Crystal, System, Theory, Remark, Segregation energy ΔE_seg from a bulk Ag substitutional site (negative if bound) [eV]
Te at the fcc Ag Σ5 (210)[001] symmetric tilt GB, "substitutional at the most open Ag site, one solute per 0.75 nm²", r2SCAN meta-GGA, this method missed its lab check, -0.60